First-principles data

When SiC (cubic, F-43m) is measured, the smallest direct gap is 6.0 eV (300 K). At the HSE level, wurtzite carborundum (wurtzite input cell) shows a computed direct band gap of 5.019 eV.